Calculated properties

HSE06@PBE gives a two-dimensional structure of WMoSSe₃ (space group #31) (1 monolayer) a calculated energy gap of 2.09 eV.

PW91 gives the neutral Vac_{Cu} defect in CuO (space group #131) (32 atoms/cell) a DOS within ~0.4 eV of E_F of 0.544 states/eV per atom.

r2SCAN gives Na₃Y₃Se₅S (space group #8) a static ε_r of 12.8.

When GaSb (F-43m) is measured, a = 6.09 Å (cubic, single crystal) and the density is 5.6 g/cm³ (zincblende, 300 K). PBEsol gives zinc-blende GaSb (space group F-43m) a lattice parameter a of 6.115 Å, a D_calc of 5.563 g/cm3, an average nearest-neighbor distance of 2.648 Å and a mean separation ⟨d⟩ between gallium and its 4 closest neighbors of 2.648 Å.

GFN1-xTB (tight binding) predicts that AlInP₂ (space group #115) has a shear modulus (VRH average) of 28.50 GPa, an E_VRH of 75.29 GPa, an E_mix (ref. InP and AlP, both F4̄3m) of -192.9 meV per atom, a ν_VRH of 0.321, an isotropic aggregate V_P of 5.508 km s⁻¹ and a transverse elastic wave velocity in the polycrystal of 2.829 km s⁻¹.

PBEsol gives Hg₂P₃Cl(001) surface (space group #15) (3.7 Å slab) an average nearest-neighbor distance of 2.356 Å, a slab thickness between the outermost nuclei of 2.292 Å and a minimum distance between any two atoms of 2.177 Å.

Experiment gives HfSi (Pnma) a formation enthalpy of -142 kJ/mol (298 K). PBEsol gives FeB-type HfSi (space group Pnma) a ΔH_f of -0.90 eV/atom.

PBEsol gives CoCu₂(311) surface (space group #225) (8.2 Å slab) an E_surf of -0.31 J m-2.